Computed values

Zn(C2H5)(dmap) adsorbed on Cu(111), dmap: 1-dimethylamino-2-propoxide; rev-vdW-DF2; Zn-N bond length within the adsorbate: 2.22 Å; longest C-N bond length within the adsorbate: 1.48 Å